Simulation summary

DD-PBE0 on HSE06 geometries run on monoclinic HfO2, point defect Hf_i, charge +1, spin 1/2, about C1 symmetry, nucleus: O with 4 Hf at 2.12 to 2.23 Å, 4.66 Å from the atom with the most spin finished: isotropic ¹⁷O hyperfine coupling a = -5.71 MHz, axial ¹⁷O hyperfine coupling b (A∥ = a + 2b) = -1.91 MHz, quadrupole coupling eQVzz/h of ¹⁷O = -0.57 MHz, net spin on the atom (in its Voronoi cell) = 0.015 electrons